Simulation summary

Task: estimate the MACE-MPA-0 (machine-learned potential) result for neutral antisite Sn on the Te sublattice (SnTe) in tin ditelluride (SnTe2) (I41/amd) (Te-rich environment, 24 atoms per supercell).
Answer: defect formation energy 0.1 eV

Q: What does revPBE give for neutral antisite In on the P sublattice (InP) in ordered InP0.5As0.5 (P-4m2) (supercell size: 32 atoms, reference: pure elements) (remark: doubtful: it includes the strain energy of another functional's geometry)?
A: The defect formation energy is 2.3 eV.

Task: estimate the MACE-MPA-0 (machine-learned potential) result for a neutral Al vacancy (VAl) (10-fold site) in RuCoAl4 (R-3m) (supercell size: 24 atoms, reference: pure elements).
Answer: defect formation energy 2.1 eV

Q: What does PBEsol give for a neutral W vacancy (VW) (site 1 of 2) in WSiC2 (P3m1) (-0.5% biaxial epitaxial strain on (0001) (ordered-phase indexing), 32-atom simulation cell, elemental phases as reference)?
A: The defect formation energy is 3.6 eV.

Q: What does PBE give for a neutral native As interstitial (As_i) in zinc-blende indium(III) arsenide (As-rich environment, 32 atoms per supercell)?
A: The defect formation energy is 2.5 eV.

Task: estimate the rSCAN result for neutral antisite Hf on the W sublattice (HfW) in HfWN (P31m) (supercell size: 27 atoms, reference: pure elements) (remark: doubtful: it includes the strain energy of another functional's geometry).
Answer: defect formation energy -1.7 eV

Q: What does revTPSS give for a neutral Mg vacancy (VMg) in half-Heusler MgCuSn (supercell size: 24 atoms, reference: pure elements) (remark: doubtful: it includes the strain energy of another functional's geometry)?
A: The defect formation energy is 2.0 eV.

Task: estimate the PBEsol result for neutral antisite In on the Ga sublattice (InGa) in In2GaSb3 (P3m1) (supercell size: 24 atoms, reference: pure elements).
Answer: defect formation energy 0.0 eV